r2SCAN+rVV10 gives the reaction GeH4(g) + Cl* → H* + GeH3Cl(g) (exchange with a surface group; the two bonds swap partners) at a surface Si atom on Cl-covered Si(110) (in-plane supercell area 1.25 nm²) (remark: includes the strain of a crowded layer) a zero-point vibrational contribution to the activation energy out of the adsorbed precursor state of 0.01 eV, a difference in zero-point energy between the transition state and the separated reactants of 0.03 eV, a zero-point correction to E$_{ads}$ before reaction of 0.02 eV and a ΔE$_{ZPE}$ of the overall reaction, from separated reactants to separated products of 0.03 eV.